Computed values

At the r²SCAN level, ScHf3 in Imm2 shows a N(EF) with SOC of 0.64 per eV per atom and a cohesive energy Ec including the spin-orbit interaction of 5.52 eV/atom.
At the r²SCAN+rVV10 level, Y8Ge3AsTe4 in R-3m shows an electric field gradient (EFG) Vzz at germanium nuclei of 0.98 ×10²¹ V/m², a η of the EFG at Ge of 0.34, a magnitude of CQ(Ge) of 4.64 MHz, a highest zero-field quadrupole resonance frequency of the Ge nuclei of 0.766 MHz, an electric field gradient (EFG) Vzz at arsenic nuclei of 1.13 ×10²¹ V/m² and a η of the EFG at As of 0.00.